At the r2SCAN level, B2 LiMg [Pm-3m] shows a nearest neighbours (Li–Mg) of 2.97 Å.

According to r2SCAN+rVV10, Ag2Cl3 [C2/c] has a nearest neighbours (Ag–Cl) of 2.51 Å.

According to r2SCAN, HfTi5Rh6 [Immm, No. 71] has a nearest neighbours (Ti–Rh) of 2.59 Å and a nearest neighbours (Hf–Rh) of 2.81 Å.

According to r2SCAN, SrRhCu2 [Pmmn] has a nearest neighbours (Rh–Cu) of 2.48 Å and a nearest neighbours (Sr–Cu) of 3.00 Å.

According to r2SCAN+rVV10, La4SbTe2S [P2/m, No. 10] has a nearest neighbours (La–S) of 2.99 Å, a nearest neighbours (La–Sb) of 3.15 Å and a nearest neighbours (La–Te) of 3.21 Å.

At the r2SCAN+rVV10 level, Tl3AgS2 [C2/m, No. 12] shows a nearest neighbours (Ag–S) of 2.61 Å and a nearest neighbours (Tl–S) of 2.88 Å.

According to r2SCAN, TaCoGa2 [P4/mmm, No. 123] has a nearest neighbours (Co–Ga) of 2.47 Å and a nearest neighbours (Ta–Ga) of 2.83 Å.

At the r2SCAN level, Hf8C3N4 [C2/m, No. 12] shows a nearest neighbours (Hf–N) of 2.24 Å and a nearest neighbours (Hf–C) of 2.27 Å.

At the r2SCAN level, Lu2Hf2O7 [C2/m] shows a nearest neighbours (Hf–O) of 1.93 Å and a nearest neighbours (Lu–O) of 2.15 Å.

At the r2SCAN level, Fr2Tl2Pb [C2/c, No. 15] shows a nearest neighbours (Tl–Tl) of 3.17 Å, a nearest neighbours (Tl–Pb) of 3.18 Å and a nearest neighbours (Fr–Tl) of 4.07 Å.

At the r2SCAN level, NiPdAu [Cmcm, No. 63] shows a nearest neighbours (Ni–Ni) of 2.39 Å, a nearest neighbours (Ni–Pd) of 2.59 Å and a nearest neighbours (Au–Au) of 2.76 Å.

According to r2SCAN, RhGa5 [I4/mcm, No. 140] has a nearest neighbours (Rh–Ga) of 2.40 Å.

At the r2SCAN level, CaFeB14 [Imma, No. 74] shows a nearest neighbours (B–B) of 1.75 Å, a nearest neighbours (Fe–B) of 2.12 Å and a nearest neighbours (Ca–B) of 2.50 Å.

According to r2SCAN+rVV10, Rb3Ce2ZrS6 [C2/m, No. 12] has a nearest neighbours (Zr–S) of 2.66 Å, a nearest neighbours (Ce–S) of 2.86 Å and a nearest neighbours (Rb–S) of 3.26 Å.

According to r2SCAN, Ca2RhZn3Ge4 [P-4m2, No. 115] has a nearest neighbours (Zn–Ge) of 2.45 Å, a nearest neighbours (Rh–Ge) of 2.51 Å and a nearest neighbours (Ca–Ge) of 3.20 Å.

According to r2SCAN, MgNiSn3 [C2/m, No. 12] has a nearest neighbours (Ni–Sn) of 2.57 Å and a nearest neighbours (Mg–Ni) of 2.82 Å.

According to r2SCAN, Sc3Pd [Cmcm, No. 63] has a nearest neighbours (Sc–Pd) of 2.72 Å.

According to r2SCAN+rVV10, C7H6CuIN4 [C2] has a nearest neighbours (C–H) of 1.08 Å, a nearest neighbours (C–N) of 1.31 Å, a nearest neighbours (Cu–N) of 1.98 Å and a nearest neighbours (Cu–I) of 2.57 Å.

According to r2SCAN, HfPd3Au2 [Cmmm, No. 65] has a nearest neighbours (Hf–Pd) of 2.81 Å and a nearest neighbours (Pd–Au) of 2.81 Å.

According to r2SCAN, Mg2Rh4Zn3 [C2/m, No. 12] has a nearest neighbours (Zn–Zn) of 2.44 Å, a nearest neighbours (Rh–Zn) of 2.50 Å and a nearest neighbours (Mg–Rh) of 2.60 Å.

According to r2SCAN+U+rVV10, CsMgMnBr5 [C2/c, No. 15] has a nearest neighbours (Mn–Br) of 2.51 Å, a nearest neighbours (Mg–Br) of 2.56 Å and a nearest neighbours (Cs–Br) of 3.46 Å.

According to r2SCAN, RhPtZnIn [Pmmm, No. 47] has a nearest neighbours (Pt–Zn) of 2.72 Å and a nearest neighbours (Rh–In) of 2.72 Å.

According to r2SCAN, Mg4In4Ga [I4/mmm, No. 139] has a nearest neighbours (Mg–Ga) of 3.08 Å and a nearest neighbours (In–In) of 3.14 Å.

At the r2SCAN+rVV10 level, K2AuBi [Cmcm, No. 63] shows a nearest neighbours (Au–Bi) of 2.74 Å and a nearest neighbours (K–Au) of 3.51 Å.